Computed values

SnV6O12 in P-1 by r2SCAN+U => density 4.59 g/cm³, energy above competing phases 73 meV/atom
Pr₂RhB₁₀ in Pbam, orthorhombic by r²SCAN => density 5.89 g/cm³, energy above competing phases -27 meV/atom, states at Fermi level 0.16 per eV per atom
Mn₂Fe₃Al₄ in C2/m, monoclinic by r²SCAN => density 5.52 g/cm³, energy above competing phases 104 meV/atom, cohesive energy 4.04 eV/atom, states at Fermi level 0.49 per eV per atom
Sc₃P₂ in Pnma, orthorhombic, nonmagnetic calculation by r²SCAN => density 3.43 g/cm³, cohesive energy 5.17 eV/atom, states at Fermi level 0.93 per eV per atom
Li2VOF4 in Cmcm by r2SCAN+U => density 2.92 g/cm³, energy above competing phases 27 meV/atom
Pr₄CuS₃ in I4/mmm, tetragonal by r²SCAN => density 6.00 g/cm³, energy above competing phases 17 meV/atom, states at Fermi level 0.65 per eV per atom
Ta₈CN₇ in Fm3̄m, cubic by r²SCAN => density 15.09 g/cm³, energy above competing phases 325 meV/atom, cohesive energy 7.50 eV/atom, states at Fermi level 0.40 per eV per atom
MgCo₂Mn₂O₈ in Imm2, orthorhombic by r2SCAN+U => density 4.77 g/cm³, energy above competing phases 31 meV/atom